DFT-r2SCAN gives cubic gold indium sulfide AuIn5S8 (space group F-43m) a B/G ratio of 3.44, a vl of 4.46 km/s, a S-wave velocity VS of 2.04 km/s, an average sound velocity of 2.30 km/s, a Debye temperature θD of 241 K and a lower limit of lattice thermal conductivity of 0.59 W/m-K.

DFT-r2SCAN gives tetragonal Mg-Ru compound Mg8Ru (space group I4/mmm) a lightness (L*) of 87, a colour parameter a* of 0.00, a CIELAB yellow-blue coordinate b* of -3 and a C* of 3.

DFT-r2SCAN gives V2Ni6Ir (space group C2/m) an ε1 at 633 nm of -5.8 and an imaginary dielectric function ε2(633 nm) of 45.

DFT-r2SCAN predicts that TiNbCu2Si4 (space group P4mm) has a lightness (L*) of 77, a colour parameter a* of 4, a CIELAB yellow-blue coordinate b* of 1 and a C* of 4.

r²SCAN+rVV10 predicts that triclinic osmium bromide OsBr5 (space group P-1) has a formation energy of -0.2 eV per atom.

DFT-r2SCAN gives monoclinic KHoSiS4 (space group P2_1) a Vzz at the K nucleus of 0.88 ×10²¹ V/m², an electric field gradient asymmetry η at the potassium nucleus of 0.45, an absolute value of the nuclear quadrupole coupling constant of potassium of 1.28 MHz, a highest K NQR frequency of 0.659 MHz, a Vzz at the Si nucleus of -1.08 ×10²¹ V/m² and an electric field gradient asymmetry η at the silicon nucleus of 0.64.

r²SCAN+rVV10 predicts that triclinic C11H14N4 (space group P-1) has an electron effective mass m* of 18.00 m₀.

DFT-r2SCAN gives trigonal Zr-Ru-Ga compound ZrRu3Ga2 (space group P-3m1) a Ga 4p electron count per atom (filled states) of 2.1 and a centroid of the occupied Ga 4p PDOS (EF = 0) of -3.31 eV.

DFT-r2SCAN gives triclinic La-Fe-Sn compound LaFeSn2 (space group P-1) a single-crystal elastic constant C11 of 120 GPa, a single-crystal elastic constant C12 of 38.2 GPa, a single-crystal elastic constant C13 of 58.6 GPa, a single-crystal elastic constant C22 of 96.1 GPa, a single-crystal elastic constant C23 of 56.7 GPa and a single-crystal elastic constant C33 of 88.1 GPa.

DFT-r2SCAN gives monoclinic Ba-Ag-In compound BaAg2In2 (space group C2/c) a plasma energy of 3.72 eV, an rms Fermi velocity ⟨v_F²⟩^(1/2) of 5.15 ×10⁵ m/s, a ρ0λ product of 19.8 ×10⁻¹⁶ Ω m², an ωp,min of 3.50 eV, a highest plasma frequency ωp in any direction of 3.87 eV and a ρλ along the most favorable axis of 18.5 ×10⁻¹⁶ Ω m².

DFT-r2SCAN gives monoclinic NaNdSiS4 (space group P2_1/m) an electron effective mass me* along the b direction of 0.67 m₀, an effective electron mass at 9° to the a direction of 1.0 m₀ and an effective mass of electrons at an angle of 9° to the normal of the ab plane of 5.0 m₀.

DFT-r2SCAN predicts that monoclinic Cu-Au-Zn compound Cu3AuZn2 (space group C2/c) has an ε1 at 633 nm of -13 and an imaginary dielectric function ε2(633 nm) of 6.5.